Calculated properties

DFT (r2SCAN) run on iron aluminum silicide Fe3Al2Si4 [Cmcm], (010) surface, non-spin-polarized finished: surface energy = 1.95 J/m2
DFT (r2SCAN) run on TiAuAl [P63/mmc], (11-24) surface finished: surface energy = 1.61 J/m2
DFT (r2SCAN) run on Co2La2O3S2 [I4/mmm], (101) surface finished: surface energy = 0.86 J/m2
r2SCAN+U run on orthorhombic YFeO3 [Pnma], (001) surface finished: surface energy = 1.49 J/m2
r2SCAN+rVV10 run on ZrAsS [Immm], (010) surface finished: surface energy = 0.96 J/m2
r2SCAN+rVV10 run on CaTh3N4 [Pm-3m], (100) surface finished: surface energy = 1.29 J/m2
DFT (r2SCAN) run on Y2SeS [R3m], (01-12) surface finished: surface energy = 0.91 J/m2
DFT (r2SCAN) run on ordered Ta0.5Nb0.5Tc [Fm-3m], (331) surface finished: surface energy = 3.27 J/m2
r2SCAN+rVV10 run on sodium zinc gallium selenide NaZn2GaSe4 [I-42m], (101) surface finished: surface energy = 0.45 J/m2
DFT (r2SCAN) run on α-Nb2C [Pnma], (211) surface finished: surface energy = 2.93 J/m2
DFT (r2SCAN) run on tantalum molybdenum boride TaMoB2 [Amm2], (001) surface finished: surface energy = 3.07 J/m2
DFT (r2SCAN) run on LuScB2O6 [R-3], (01-12) surface finished: surface energy = 1.06 J/m2
DFT (r2SCAN) run on ordered In0.5Ga0.5As0.5P0.5 [R3m], (11-20) surface finished: surface energy = 0.69 J/m2
DFT (r2SCAN) run on hafnium nickel phosphide Hf2NiP [P21/m], (012) surface, non-spin-polarized finished: surface energy = 1.81 J/m2
DFT (r2SCAN) run on Si2CN4 [Aea2], (110) surface (remark: perhaps lowered by a distortion) finished: surface energy = 1.47 J/m2
DFT (r2SCAN) run on Th2TcAl3 [P63/mmc], (10-10) surface finished: surface energy = 1.35 J/m2
DFT (r2SCAN) run on Hf3Zn5 intermetallic [Cmcm], (100) surface finished: surface energy = 1.87 J/m2
r2SCAN+rVV10 run on NiAs-type CoAs, (10-10) surface finished: surface energy = 1.52 J/m2
DFT (r2SCAN) run on Ag3Au3In intermetallic [P63/m], (11-20) surface finished: surface energy = 0.87 J/m2
r2SCAN+rVV10 run on calcium cadmium arsenide CaCd2As2 [P-3m1], (10-12) surface finished: surface energy = 0.80 J/m2
DFT (r2SCAN) run on Sr3IrN3 [P63/m], (11-20) surface finished: surface energy = 0.65 J/m2
DFT (r2SCAN) run on pyrochlore Ru2Y2O7, (210) surface (remark: may be polar) finished: surface energy = 1.83 J/m2
DFT (r2SCAN) run on ilmenite TiCoO3, (10-14) surface finished: surface energy = 0.98 J/m2
DFT (r2SCAN) run on lanthanum copper niobium oxide LaCuNb2O7 [P4/mmm], (110) surface finished: surface energy = 1.00 J/m2